First-principles data

Task: estimate the HSE06 on r2SCAN geometries result for an O atom (bonded to 3 In and 1 Ga; 2.35 Å from the defect) at interstitial H (charge -1; as a hydroxyl; nearest metals In at 2.6 Å, In at 2.7 Å, In at 2.7 Å, In at 2.8 Å and In at 2.9 Å) in amorphous oxide with a metal composition of In:Ga:Zn = 2:3:1 (remark: such values missed their lab check; a learned potential made the glass; it may ionize in a larger cell; metals trap two of the electrons, and in HSE06 such forms are almost never as stable as charge +1; includes a lasting rearrangement of the glass).
Answer: ¹⁷O C_Q 3.19 MHz

Task: estimate the binary-encounter-Bethe (BEB) theory on G0W0 levels//ωB97X-D3(BJ) result for gaseous Zr(OiPr)2 (name: diisopropoxozirconium) (remark: not checked against measurements; a ground state's spin is unsure; spin-contaminated).
Answer: total ionization cross section at an incident electron energy of 50 eV 26.1 Å², total ionization cross section at an incident electron energy of 70 eV 27.3 Å², total ionization cross section at an incident electron energy of 100 eV 26.4 Å², total ionization cross section at an incident electron energy of 200 eV 20.9 Å², total ionization cross section at an incident electron energy of 500 eV 12.3 Å² and total ionization cross section at an incident electron energy of 1000 eV 7.44 Å²

Q: What does r2SCAN meta-GGA give for a Zn atom (bonded to 4 O; 3.43 Å from the defect) at an O vacancy holding one H (charge +1; as H on metal; the missing O was bonded to 1 In and 3 Zn; nearest metals In at 2.0 Å, Zn at 2.1 Å, Zn at 2.3 Å, Zn at 3.1 Å and Zn at 3.2 Å) in a-InZnO (In:Zn = 1:5) (remark: not checked against measurements; a learned potential made the glass; without the cell's charged background, about 0.2 eV higher per unit of positive charge; with the core hole its sign may differ)?
A: The initial-state chemical shift of the Zn 1s binding energy from its mean in the defect-free film is 0.05 eV and the initial-state zinc 1s core-electron binding energy minus that of the same atom without the defect is -0.13 eV.

Q: What does PBEsol ΔSCF on r2SCAN+rVV10 geometries give for a C atom (in C10H26HfN3; bonded to 2 H, N and C; one of 5 alike) of the adsorbed product of the step O-Hf(NEt2)3* → O-Hf(NHEt)(NEt2)2* + CH2=CH2 (earlier: Hf(NEt2)4 binds at O-H and loses NEt2 as HNEt2) on (101)-oriented α-cristobalite SiO₂ with a single-silanol surface concentration of 4.9 × 10¹⁴ cm⁻² (adsorbate coverage of 0.61 per nm²) (remark: not checked against measurements; the product may have lower forms)?
A: The core-level C 1s binding-energy shift (relative to C bonded to 2 H, N and C in gaseous Hf(NEt2)4, a mean over 8 such atoms) is 0.07 eV.

Task: estimate the ωB97M-V//ωB97X-D3(BJ) result for the initial complex formed between In(CH₃)₃ and H₂O₂ in the gas phase before protolytic cleavage to In(CH₃)₂(OOH) and CH₄ (in the singlet electronic state) (remark: not checked against measurements).
Answer: enthalpy at 298 K with respect to the infinitely separated reactants -38.3 kJ/mol

Q: What does DFT (PBEsol) give for adsorbed atomic C on the (111) surface of Co in Fm-3m (unreconstructed, with the B step (close-packed, with a triangular microfacet), on the vicinal (332) surface with terraces 11.3 Å wide, one C per 7.3 Å of step, with C at the step, bonded to 1 Co of the terrace, 1 Co of the step's edge and 2 Co of the step's foot) (remark: converged only to about 0.04 eV)?
A: The change in work function (Φ − Φ_clean) is 0.09 eV.

Task: estimate the RPBE//r2SCAN+rVV10 result for the reaction O-H* + Si2Cl6 → O-Si(SiCl3)Cl2* + HCl (first ligand exchange; SiCl3 = trichlorosilyl) on amorphous HfO2 with 6.7 OH per nm² (1.19 nm² cell) (remark: not checked against measurements; one patch of a glass that a learned potential made; other bonds change too).
Answer: E_rxn (non-interacting reactants to non-interacting products) -0.02 eV, pre-desorption reaction energy E_rxn (vs. separated reactants) 0.37 eV and energy change on desorption of the product molecule (adsorbed → gas) -0.39 eV

Task: estimate the ωB97X-D3(BJ) result for the gas-phase protonolysis TS for MoI₄ + HCOOH → Mo(HCOO)I₃ + HI (triplet channel).
Answer: length of the developing hydrogen–iodine bond 1.65 Å and forming-bond H-I Mayer BO 0.86

Task: estimate the ωB97X-D3(BJ) result for the transition state of the gas-phase protolysis MoHCp(CO)3 + HCOOH → MoH(HCOO)(CO)3 + CpH (singlet reaction channel).
Answer: d(Mo–C) of the breaking bond 2.36 Å, Mayer bond order of the breaking Mo–C bond 0.99, d(H–O) of the breaking bond 1.31 Å, Mayer bond order of the breaking H–O bond 0.37, length of the developing molybdenum–oxygen bond 2.21 Å and forming-bond Mo-O Mayer BO 0.42

Q: What does RPBE on r2SCAN geometries give for Sc in solid solution in RuTi in #221 (rich limits from the elemental reference phases or the onset of spontaneous vacancy formation, neglecting secondary compound phases) (remark: the same calculation in r2SCAN missed its lab check; this route is in doubt)?
A: The equilibrium activation energy for diffusion by the Ti vacancy mechanism, relative to its most stable site (Ru-rich limit) is 4.37 eV and the equilibrium activation energy for diffusion by the Ti vacancy mechanism, relative to its most stable site (Ti-rich limit) is 5.85 eV.

Task: estimate the r2SCAN meta-GGA result for Hᵢ in sphalerite (ZnS) (charge +1, C3v symmetry, local vibrational mode: the 2nd highest of 4 found about its light atoms, a bend or wag of H across its bond to S, 2-fold degenerate).
Answer: harmonic wavenumber 403 cm⁻¹ and harmonic vibrational frequency (64-site supercell, single k-point) 425 cm⁻¹

Task: estimate the PBEsol ΔSCF on HSE06 geometries result for an As atom (bonded to 3 As at 2.47 to 2.49 Å; 0.1 Å from the defect's centre; 8.4 Å into the In0.5Ga0.5As from the interface) at a Ga vacancy (charge +1; 8.4 Å into the In0.5Ga0.5As from the interface) in a stack of Al2O3 on As-terminated In0.5Ga0.5As(001) (remark: atoms' shifts narrowly missed their lab check; one small model of the interface; the alloy is an ordered stand-in; atoms move off their sites).
Answer: As 3d core-level shift (CLS) from the mean binding energy inside the In₀.₅Ga₀.₅As in the absence of the defect 1.18 eV, As 3d initial-state shift with respect to the average binding energy in the interior of the In₀.₅Ga₀.₅As without the defect 1.22 eV and screening part of ΔBE(As 3d) vs. avg. BE inside defect-free In₀.₅Ga₀.₅As -0.04 eV

Q: What does r2SCAN meta-GGA give for Ba,Ta co-doped antipolar orthorhombic Pbca Hf₀.₅Zr₀.₅O₂ with 6.25% Ba and 12.5% Ta on the cation sites (relaxed lattice parameters and positions (zero stress), one Hf₁₃Zr₁₃Ta₄Ba₂O₆₄ SQS, no configurational averaging) (remark: not checked against measurements)?
A: The energy relative to the polar orthorhombic Pca2_1 phase is -14.8 meV per formula unit.

Task: estimate the r2SCAN+rVV10//rev-vdW-DF2 result for the formation of surface-bound cyclopentadiene (C5H6) and H from adsorbed cyclo[CH₂CH₂CHCHCH] on the Al termination of Ni₂Al₃(101̄1) (remark: the same calculation in rev-vdW-DF2 missed its lab check).
Answer: barrier height from the adsorbed reactant to the transition state 1.15 eV

Task: estimate the HSE06 hybrid DFT result for an O vacancy defect near the interface of an amorphous SiO₂ film with a β-Ga₂O₃(2̄01) substrate (6.1 Å into β-Ga₂O₃ from interface 2, site bonded to 4 Ga) (remark: one site in one model; a metastable level; this method missed its lab check; includes rebonding).
Answer: vertical level above valence band of β-Ga2O3 (charge +1 to 0) 3.81 eV, lattice relaxation energy following the vertical +1 → 0 transition 1.22 eV, vertical level above valence band of β-Ga2O3 (charge 0 to +1) 1.21 eV, lattice relaxation energy following the vertical 0 → +1 transition 1.38 eV and mass-weighted displacement ΔQ between charge states +1 and 0 4.6 amu^½ Å

Task: estimate the transition-state theory with Eckart tunneling on PW6B95-D3(BJ)//ωB97X-D3(BJ) result for the reaction of Ta(NH₂)₂F₃ with NH₃ to form Ta(NH₂)₃F₂ and HF in the gas phase (remark: the same calculation in ωB97M-V missed its lab check on rates).
Answer: log₁₀ of the second-order rate constant (cm³ molecule⁻¹ s⁻¹) in the infinite-pressure limit at 100 °C -22.9, log₁₀ of the second-order rate constant (cm³ molecule⁻¹ s⁻¹) in the infinite-pressure limit at 200 °C -20.9, log₁₀ of the second-order rate constant (cm³ molecule⁻¹ s⁻¹) in the infinite-pressure limit at 300 °C -19.6 and log₁₀ of the second-order rate constant (cm³ molecule⁻¹ s⁻¹) in the infinite-pressure limit at 400 °C -18.7